{"compound": "tetragonal PtPdSn₄", "space_group": "P4/mmm, #123", "system": "neutral Pd self-interstitial, 24-atom cell, μ_i = μ_i(pure element)", "method": "rev-vdW-DF2", "remark": "doubtful: it includes the strain energy of another functional's geometry", "E_form [eV]": 0.93}
{"compound": "tetragonal Ba₂Mg₄Sn₃Bi", "space_group": "P4̄m2, #115", "system": "neutral Mg vacancy (site 2 of 3), 30-atom cell, μ_i = μ_i(pure element)", "method": "r2SCAN meta-GGA", "E_form [eV]": 1.90}